DFT results

Within r²SCAN+D3(BJ)-ATM+SOC, monoclinic Ga₃IrSc₃ (space group C2/m) is found to have an average DOS within approximately ±0.4 eV of the Fermi level of 0.611 states/eV per atom.

Ca2Rh3Pt (space group R-3m) was studied in MS0, where its average DOS within approximately ±0.4 eV of the Fermi level equals 0.734 states/eV per atom.

Within SOGGA, trigonal IrScY (space group P31m) is found to have an average DOS within approximately ±0.4 eV of the Fermi level of 1.031 states/eV per atom.

tetragonal Mo₇Ta (space group P4/mmm) was studied in r²SCAN+SOC, where its average DOS within approximately ±0.4 eV of the Fermi level equals 0.487 states/eV per atom.

Within r²SCAN+SOC, Zr5CSb3 (space group P63/mcm) is found to have an average DOS within approximately ±0.4 eV of the Fermi level of 0.518 states/eV per atom.

Within HSE06, trigonal Sn₂PdZr₆ (space group P31m) is found to have an average DOS within approximately ±0.4 eV of the Fermi level of 0.675 states/eV per atom.

Within r²SCAN+SOC, a P-on-As substitution in rhombohedral PtRb₄As₂ (space group R3̄m) (1 in 8) is found to have an average DOS within approximately ±0.4 eV of the Fermi level of 0.640 states/eV per atom.

Fe substituting for Ni in MoNiAl10 (space group R-3) (1 in 4) was studied in LDA, where its average DOS within approximately ±0.4 eV of the Fermi level equals 0.494 states/eV per atom.

rhombohedral RuY₇I₁₂ (space group R3̄) was studied in r²SCAN, where its average DOS within approximately ±0.4 eV of the Fermi level equals 0.418 states/eV per atom, its spin polarization ratio near the Fermi energy equals -23.43 % and its highest spin magnetic moment among all atomic sites equals 0.085 Bohr magnetons.

hexagonal W₅VN₆ (space group P6̄m2) was studied in optB88-vdW, where its average DOS within approximately ±0.4 eV of the Fermi level equals 0.504 states/eV per atom.

A Mn-on-Cu substitution (site 1 of 4) in trigonal Cu₇PdPt₄ (space group P3̄m1) (3.57% Mn) was studied in r²SCAN, where its average DOS within approximately ±0.4 eV of the Fermi level equals 0.383 states/eV per atom, its spin polarization ratio near the Fermi energy equals -0.68 %, its total spin moment per cell equals 4.466 Bohr magnetons and its highest spin magnetic moment among all atomic sites equals 4.150 Bohr magnetons.

Within r²SCAN, neutral antisite Si on the Ni sublattice in orthorhombic Ni₂Pt₅Si (space group Pbam) (32-atom cell) is found to have an average DOS within approximately ±0.4 eV of the Fermi level of 0.667 states/eV per atom, a spin polarization ratio near the Fermi energy of -45.03 %, a total spin moment per cell of 8.715 Bohr magnetons and a highest spin magnetic moment among all atomic sites of 1.044 Bohr magnetons.

A neutral vanadium vacancy in tetragonal VTi₂CN₂ (space group I4mm) (30-atom cell) was studied in vdW-DF-cx, where its average DOS within approximately ±0.4 eV of the Fermi level equals 0.342 states/eV per atom.

trigonal Cu₂MgBaSi₂ (space group P3̄m1) was studied in mTASK, where its average DOS within approximately ±0.4 eV of the Fermi level equals 0.382 states/eV per atom.

Within PBEsol, a neutral Rh vacancy (site 3 of 3) in orthorhombic Rh₅V₃ (space group Amm2) (32-atom cell) is found to have an average DOS within approximately ±0.4 eV of the Fermi level of 1.058 states/eV per atom.

An Ag-on-Pt substitution in tetragonal Cu₄Au₂Pt (space group I4/mmm) (1 in 4) was studied in HISS, where its average DOS within approximately ±0.4 eV of the Fermi level equals 0.214 states/eV per atom.

A vanadium-on-Mo substitution in rhombohedral FeCr₃Mo₂ (space group R3̄m) (1 in 8) was studied in HSE06 (remark: doubtful: the cell isn't fully relaxed), where its average DOS within approximately ±0.4 eV of the Fermi level equals 0.737 states/eV per atom.

Within OFR2, tetragonal Zn₂PdTa (space group P4/mmm) is found to have an average DOS within approximately ±0.4 eV of the Fermi level of 0.435 states/eV per atom.

Within GAM, Pt substituting for Ti in C54 TiSi2 (space group Fddd) (1 in 12) is found to have an average DOS within approximately ±0.4 eV of the Fermi level of 0.340 states/eV per atom.

A Ge-on-Ga substitution in trigonal GaMnMoC (space group P3̄m1) (1 in 8) was studied in r²SCAN, where its average DOS within approximately ±0.4 eV of the Fermi level equals 0.430 states/eV per atom, its spin polarization ratio near the Fermi energy equals -21.01 %, its total spin moment per cell equals 18.61 Bohr magnetons and its highest spin magnetic moment among all atomic sites equals 2.448 Bohr magnetons.

A Ti-on-Lu substitution in hexagonal Fe₂Lu (space group P6₃/mmc) (25% Ti) was studied in r²SCAN (remark: doubtful), where its average DOS within approximately ±0.4 eV of the Fermi level equals 0.764 states/eV per atom, its spin polarization ratio near the Fermi energy equals -47.67 %, its total spin moment per cell equals 13.98 Bohr magnetons and its highest spin magnetic moment among all atomic sites equals 2.543 Bohr magnetons.

A neutral P vacancy (site 8 of 8) in monoclinic Mo₃W₂Ta₃P₈ (space group Pm) (32-atom cell) was studied in HSEsol, where its average DOS within approximately ±0.4 eV of the Fermi level equals 0.365 states/eV per atom.

Within HISS, Nb substituting for V (site 2 of 4) in HfTa3V4C8 (space group Pm) (1 in 8) is found to have an average DOS within approximately ±0.4 eV of the Fermi level of 0.302 states/eV per atom.

Within HISS, a neutral Ti-on-Mo antisite in Ti3MoAl2 (space group P-3m1) (54-atom cell) is found to have an average DOS within approximately ±0.4 eV of the Fermi level of 0.366 states/eV per atom.